Calculated properties

orthorhombic WTi (No. 59)
functional: r²SCAN
absorption cross section per particle volume (C_abs/V) for a small sphere immersed in water, 400 to 700 nm: 13 μm²/μm³
absorption cross section per particle volume (C_abs/V) for a small sphere immersed in water, 700 to 1350 nm: 5.0 μm²/μm³

tetragonal Au₅MgCa (No. 119)
functional: r²SCAN
absorption cross section per particle volume (C_abs/V) for a small sphere immersed in water, 400 to 700 nm: 26 μm²/μm³
absorption cross section per particle volume (C_abs/V) for a small sphere immersed in water, 700 to 1350 nm: 4.1 μm²/μm³

L12 InNi₃
functional: r²SCAN
absorption cross section per particle volume (C_abs/V) for a small sphere immersed in water, 400 to 700 nm: 22 μm²/μm³
absorption cross section per particle volume (C_abs/V) for a small sphere immersed in water, 700 to 1350 nm: 3.4 μm²/μm³

tetragonal AlAuMn (No. 123)
functional: r²SCAN
absorption cross section per particle volume (C_abs/V) for a small sphere immersed in water, 400 to 700 nm: 20 μm²/μm³
absorption cross section per particle volume (C_abs/V) for a small sphere immersed in water, 700 to 1350 nm: 5.1 μm²/μm³

tetragonal Sn₄Cu₂TiHf (No. 99)
functional: r²SCAN
absorption cross section per particle volume (C_abs/V) for a small sphere immersed in water, 400 to 700 nm: 11 μm²/μm³
absorption cross section per particle volume (C_abs/V) for a small sphere immersed in water, 700 to 1350 nm: 4.4 μm²/μm³

IrO2 (Pa-3)
functional: r²SCAN
absorption cross section per particle volume (C_abs/V) for a small sphere immersed in water, 400 to 700 nm: 16 μm²/μm³
absorption cross section per particle volume (C_abs/V) for a small sphere immersed in water, 700 to 1350 nm: 13 μm²/μm³

CoSnAs (P21/c)
functional: r²SCAN
absorption cross section per particle volume (C_abs/V) for a small sphere immersed in water, 400 to 700 nm: 9.4 μm²/μm³
absorption cross section per particle volume (C_abs/V) for a small sphere immersed in water, 700 to 1350 nm: 4.5 μm²/μm³

monoclinic TaZrLaN₃ (No. 11)
functional: r²SCAN
absorption cross section per particle volume (C_abs/V) for a small sphere immersed in water, 400 to 700 nm: 14 μm²/μm³
absorption cross section per particle volume (C_abs/V) for a small sphere immersed in water, 700 to 1350 nm: 8.2 μm²/μm³

TaRuRhPt (Pmmm)
functional: r²SCAN
absorption cross section per particle volume (C_abs/V) for a small sphere immersed in water, 400 to 700 nm: 6.7 μm²/μm³
absorption cross section per particle volume (C_abs/V) for a small sphere immersed in water, 700 to 1350 nm: 3.3 μm²/μm³

tetragonal AuPt₄Sr₂Sb₃ (No. 115)
functional: r²SCAN
absorption cross section per particle volume (C_abs/V) for a small sphere immersed in water, 400 to 700 nm: 22 μm²/μm³
absorption cross section per particle volume (C_abs/V) for a small sphere immersed in water, 700 to 1350 nm: 8.0 μm²/μm³

YSc5Ir6 (Cmmm)
functional: r²SCAN
absorption cross section per particle volume (C_abs/V) for a small sphere immersed in water, 400 to 700 nm: 23 μm²/μm³
absorption cross section per particle volume (C_abs/V) for a small sphere immersed in water, 700 to 1350 nm: 3.7 μm²/μm³

SmAu2Si2 (I4/mmm)
functional: r²SCAN
absorption cross section per particle volume (C_abs/V) for a small sphere immersed in water, 400 to 700 nm: 13 μm²/μm³
absorption cross section per particle volume (C_abs/V) for a small sphere immersed in water, 700 to 1350 nm: 6.1 μm²/μm³

CaIrP (I41md)
functional: r²SCAN
absorption cross section per particle volume (C_abs/V) for a small sphere immersed in water, 400 to 700 nm: 18 μm²/μm³
absorption cross section per particle volume (C_abs/V) for a small sphere immersed in water, 700 to 1350 nm: 7.5 μm²/μm³

hexagonal AlNb₄C₂As (No. 187)
functional: r²SCAN
absorption cross section per particle volume (C_abs/V) for a small sphere immersed in water, 400 to 700 nm: 11 μm²/μm³
absorption cross section per particle volume (C_abs/V) for a small sphere immersed in water, 700 to 1350 nm: 5.4 μm²/μm³

monoclinic Au₂Mg₃Ca₂ (No. 12)
functional: r²SCAN
absorption cross section per particle volume (C_abs/V) for a small sphere immersed in water, 400 to 700 nm: 25 μm²/μm³
absorption cross section per particle volume (C_abs/V) for a small sphere immersed in water, 700 to 1350 nm: 3.8 μm²/μm³

tetragonal Al₄Zn₃AuCa₂ (No. 115)
functional: r²SCAN
absorption cross section per particle volume (C_abs/V) for a small sphere immersed in water, 400 to 700 nm: 17 μm²/μm³
absorption cross section per particle volume (C_abs/V) for a small sphere immersed in water, 700 to 1350 nm: 6.2 μm²/μm³

orthorhombic Al₅AgPtLa (No. 44)
functional: r²SCAN
absorption cross section per particle volume (C_abs/V) for a small sphere immersed in water, 400 to 700 nm: 12 μm²/μm³
absorption cross section per particle volume (C_abs/V) for a small sphere immersed in water, 700 to 1350 nm: 4.7 μm²/μm³

orthorhombic Ag₅PtY₆ (No. 65)
functional: r²SCAN
absorption cross section per particle volume (C_abs/V) for a small sphere immersed in water, 400 to 700 nm: 34 μm²/μm³
absorption cross section per particle volume (C_abs/V) for a small sphere immersed in water, 700 to 1350 nm: 6.9 μm²/μm³

tetragonal Sn₃PtK (No. 107)
functional: r²SCAN
absorption cross section per particle volume (C_abs/V) for a small sphere immersed in water, 400 to 700 nm: 19 μm²/μm³
absorption cross section per particle volume (C_abs/V) for a small sphere immersed in water, 700 to 1350 nm: 5.7 μm²/μm³

hexagonal AlCo₃Sc₂ (No. 194)
functional: r²SCAN
absorption cross section per particle volume (C_abs/V) for a small sphere immersed in water, 400 to 700 nm: 16 μm²/μm³
absorption cross section per particle volume (C_abs/V) for a small sphere immersed in water, 700 to 1350 nm: 4.4 μm²/μm³

trigonal Sn₂CuPd (No. 164)
functional: r²SCAN
absorption cross section per particle volume (C_abs/V) for a small sphere immersed in water, 400 to 700 nm: 14 μm²/μm³
absorption cross section per particle volume (C_abs/V) for a small sphere immersed in water, 700 to 1350 nm: 3.8 μm²/μm³

tetragonal In₈Ag₄Ca (No. 139)
functional: r²SCAN
absorption cross section per particle volume (C_abs/V) for a small sphere immersed in water, 400 to 700 nm: 8.8 μm²/μm³
absorption cross section per particle volume (C_abs/V) for a small sphere immersed in water, 700 to 1350 nm: 2.1 μm²/μm³

trigonal Ni₂BiTe₃ (No. 164)
functional: r²SCAN+rVV10
absorption cross section per particle volume (C_abs/V) for a small sphere immersed in water, 400 to 700 nm: 18 μm²/μm³
absorption cross section per particle volume (C_abs/V) for a small sphere immersed in water, 700 to 1350 nm: 4.5 μm²/μm³

tetragonal Al₄CuNi₅ (No. 123)
functional: r²SCAN
absorption cross section per particle volume (C_abs/V) for a small sphere immersed in water, 400 to 700 nm: 24 μm²/μm³
absorption cross section per particle volume (C_abs/V) for a small sphere immersed in water, 700 to 1350 nm: 5.9 μm²/μm³